{"formula": "Cu₅InSe₄", "sg": "No. 81", "xc": "r2SCAN+rVV10", "E_f [eV/atom]": -0.22}
{"formula": "ScZr₃N₅", "sg": "No. 2", "xc": "DFT (r2SCAN)", "energy above the convex hull of competing phases [meV/atom]": 16, "cohesive energy Ec [eV/atom]": 6.88}